{"formula": "amorphous HfO2 on amorphous InGa3Zn2O8", "case": "O vacancy with 2 N in place of 2 O beside it (charge 0; 0.2 Å into the amorphous InGa3Zn2O8 from the interface; nearest its centre are N at 1.2 Å, Ga at 1.2 Å and Hf at 1.8 Å) in a stack", "xc": "PBEsol on HSE06 geometries", "remark": "atoms' shifts narrowly missed their lab check; one small model of the interface; includes a wider rearrangement of the stack; atoms move off their sites", "Hf 4f ΔBE due to the defect (initial state, single atom, r = 3.9 Å from the defect centre) [eV]": -0.59, "defect-induced O 1s XPS binding energy shift in the initial-state approximation for the one atom of the lower-valued of 2 types located 4.0 Å from the center of the defect [eV]": -0.14, "change in O 1s binding energy on introducing the defect (initial-state model, single atom, higher in value of 2 kinds of site 4.0 Å from the defect centre) [eV]": 0.90, "defect-induced O 1s XPS binding energy shift in the initial-state approximation for the one atom of the lower-valued of 2 types located 4.2 Å from the center of the defect [eV]": 0.01, "change in O 1s binding energy on introducing the defect (initial-state model, single atom, higher in value of 2 kinds of site 4.2 Å from the defect centre) [eV]": 0.63, "O 1s ΔBE due to the defect (initial state, single atom, r = 4.3 Å from the defect centre) [eV]": -0.60}